The (1 0 0) facet of In₄GeSe₄ (Pa-3, No. 205) was studied in r2SCAN+rVV10, where its surface energy σ equals 0.64 J m⁻².

Within DFT-r2SCAN, the Gd-Zn compound Gd₃Zn₁₁ (Immm, No. 71) is found to have a net spin moment of 1.62 Bohr magnetons per atom.

the barium tantalum oxide Ba₄Ta₂O₉ (P-62m, No. 189) was studied in DFT-HSE06, where its calculated minimum direct energy gap equals 5.10 eV, its mass density equals 6.74 g/cm3 and its energy relative to competing phases equals 27 meV per atom.

Within DFT-r2SCAN, the (111) surface of TiFeCoAl (F-43m) (no spin) (remark: may be polar) is found to have a surface energy σ of 3.41 J m⁻².

H in an interstitial position in half-Heusler SnRhNb was studied in the study of a defect (r2SCAN+rVV10, against HSE06's band edges), where its formation energy of the defect with the Fermi level at mid-gap, under growth conditions that favour it equals 1.09 eV.

Within DFT-r2SCAN, the Y-Cu-Al compound YCuAl₂ (R-3m, No. 166) is found to have a volume of 17.9 A^3/atom.

the zirconium lead carbide Zr₂PbC (P6₃/mmc, No. 194) was studied in DFT-r2SCAN, where its mass density equals 8.93 g/cm3, its energy relative to competing phases equals -37 meV per atom, its cohesive energy (E_coh) equals 6.25 eV atom⁻¹ and its density of states at the Fermi level equals 0.41 per eV per atom. When it is measured, the density is 9.2 g/cm³ (M2AX (211 MAX phase), theoretical density from lattice parameters).

Within DFT-r2SCAN, a neutral Pr monovacancy in Pr-Th-Rh compound PrThRh₂ (Amm2, No. 38) (Pr-rich limit) is found to have a ΔEf of 3.01 eV.

The (21-31) facet of silver technetium fluoride Ag₆TcF₁₂ (R-3, No. 148) was studied in DFT-r2SCAN, where its surface energy σ equals 0.29 J m⁻².

Within DFT-PBEsol, the strontium rhodium boride SrRh₂B₂ (Fddd, No. 70) is found to have a modulus of rigidity of 62 GPa and a Young's modulus of 165 GPa.

The (1 3 0) facet of Zr₃GeN (Cmcm, No. 63) was studied in DFT-r2SCAN, where its r²SCAN adsorption energy E_ads of molecularly adsorbed H₂ equals -0.36 eV.

Rh₃BSb (P-1, No. 2) was studied in DFT-r2SCAN, where its bulk modulus equals 194 GPa.

Within DFT-r2SCAN, a dilute Sb impurity in hafnium zirconium carbide Hf₄ZrC₅ (I4/m, No. 87) is found to have an antimony heat of solution of 4.48 eV, a heat of solution of antimony at its solubility limit of 4.64 eV and a misfit volume of Sb of 21.6 Å^3.

AgGaTeSe (I212121) was studied in the study of doping limits (r2SCAN+rVV10, against HSE06's band edges), where its CBM energy minus n-type Fermi-level pinning energy equals 0.45 eV and its E_pin(p-type) − E_VBM equals -0.07 eV.

Within DFT-r2SCAN, GdFe2Ge2 (I4/mmm) is found to have a modulus of rigidity of 61 GPa and a Young's modulus of 154 GPa.

Within DFT-r2SCAN, the (1 0 0) facet of calcium telluride CaTe₃ (P-42₁m, No. 113) is found to have a surface energy σ of 0.12 J m⁻².